DFT results

compound & symmetry & theory & result \\
\hline
Li2AgPb & F-43m & r2SCAN meta-GGA & nearest neighbours (Li–Ag) 2.90 Å; nearest neighbours (Li–Li) 2.90 Å; nearest neighbours (Li–Pb) 2.90 Å \\
Ba2Pt4AgAs3 & P-4m2 & r2SCAN meta-GGA & absorption of a small sphere in water (400 to 700 nm) 19 μm²/μm³; absorption of a small sphere in water (700 to 1350 nm) 8.6 μm²/μm³ \\
Al$_{2}$Bi$_{5}$O$_{12}$ & C2/m & r2SCAN meta-GGA & nearest neighbours (Al–O) 1.90 Å; nearest neighbours (Bi–O) 2.11 Å \\
C$_{16}$H$_{12}$O$_{5}$S & P$\bar{1}$ & r²SCAN+rVV10 & field gradient Vzz (S) 1.20 ×10²¹ V/m²; field gradient's asymmetry (S) 0.55; quadrupole coupling size (S) 2.01 MHz; highest NQR line (S) 1.05 MHz \\
GeP$_{2}$Sc$_{6}$Te$_{3}$ & C2/m & r2SCAN meta-GGA & nearest neighbours (Sc–P) 2.64 Å; nearest neighbours (Sc–Ge) 2.70 Å; nearest neighbours (Sc–Te) 2.95 Å \\
Bi$_{2}$K$_{3}$PuSe$_{6}$ & C2/m & r²SCAN+rVV10 & mean Bader basin volume (K) 21.5 Å³; mean Bader basin volume (Bi) 23.9 Å³; mean Bader basin volume (Pu) 22.1 Å³; mean Bader basin volume (Se) 37.7 Å³ \\
Br$_{3}$Eu$_{5}$O$_{10}$Se$_{2}$ & C2/m & r2SCAN meta-GGA & electrons per atom (filled shells, Eu 5d) 1.2; band centre from the valence band top (filled shells, Eu 5d) -2.83 eV; electrons per atom (filled shells, Eu 4f) 6.2; band centre from the valence band top (filled shells, Eu 4f) -1.16 eV; electrons per atom (filled shells, Se 4p) 2.1; band centre from the valence band top (filled shells, Se 4p) -5.67 eV \\
Fe$_{8}$Mo$_{3}$Zr & P3m1 & r2SCAN meta-GGA & net magnetic moment 1.7 μB per atom \\
RuSe$_{2}$ & C2/m & r²SCAN+rVV10 & interband ε2 (0.5 eV) 1.8; interband ε2 (0.75 eV) 12; interband ε2 (1 eV) 13; interband ε2 (1.25 eV) 13; interband ε2 (1.5 eV) 16; interband ε2 (2 eV) 17 \\
Al$_{5}$GaTi$_{6}$ & P2/m & r2SCAN meta-GGA & resistivity times mean free path along worst axis 18.0 ×10⁻¹⁶ Ω m² \\
La$_{2}$Ni$_{4}$Sb$_{3}$Sn & P$\bar{4}$m2 & r2SCAN meta-GGA & electrons per atom (filled shells, Sn 5s) 1.4; band centre from the Fermi level (filled shells, Sn 5s) -7.69 eV; electrons per atom (filled shells, Sn 5p) 2.8; band centre from the Fermi level (filled shells, Sn 5p) -3.39 eV; electrons per atom (filled shells, Sb 5s) 1.5; band centre from the Fermi level (filled shells, Sb 5s) -10.11 eV \\
Sc$_{5}$TiZn$_{6}$ & Cmmm & r2SCAN meta-GGA & field gradient Vzz (Ti) -0.61 ×10²¹ V/m²; field gradient's asymmetry (Ti) 0.19; quadrupole coupling size (Ti) 3.63 MHz; highest NQR line (Ti) 0.775 MHz \\